Calculated properties

CSiO4 (F-43m) was studied in DFT-PBE, where its electron effective mass m* equals 0.62 mₑ.
MAX-phase V2GaN (+1% strain applied along the [0001] axis) was studied in DFT-PBE, where its volume equals 11.8 Å³ per atom.